Calculated properties

MACE-MPA-0 (machine-learned potential) gives the (110) surface plane of AgSn$_4$Se$_5$ in I4/m (slab thickness = 13.0 Å) a surface energy of 0.2 J/m2. r2SCAN+SOC predicts that the (110) surface plane of TiW$_3$ in Fm$\bar{3}$m (slab thickness = 8.9 Å) (remark: doubtful: it includes the strain energy of another functional's geometry) has a surface energy of 3.1 J/m2. PBEsol+SOC gives the HoNa3Cl6(010) surface in P21/c (7.2 Å thick film) a surface energy of 0.2 J/m2. mBEEF predicts that the (110) surface plane of HfTiMoNi in F$\bar{4}$3m (slab thickness = 6.6 Å) (remark: doubtful: it includes the strain energy of another functional's geometry) has a surface energy of 2.2 J/m2. HISS gives the (11$\bar{2}$0) surface plane of La$_4$Zn$_3$Ga in R$\bar{3}$m (slab thickness = 13.1 Å) (remark: doubtful: it includes the strain energy of another functional's geometry) a surface energy of 0.8 J/m2. HSE12 predicts that the (110) surface plane of ordered AlP$_{0.5}$Sb$_{0.5}$ in I$\bar{4}$2d (slab thickness = 6.2 Å) (remark: doubtful: it includes the strain energy of another functional's geometry) has a surface energy of 0.8 J/m2. Stillinger-Weber (force field) predicts that the (010) surface plane of CdZn$_2$Se$_3$ in Cc (slab thickness = 6.1 Å) has a surface energy of 0.9 J/m2. EAM (force field) gives the (100) surface plane of Zr$_4$PtCu in I422 (slab thickness = 13.3 Å) a surface energy of 1.8 J/m2.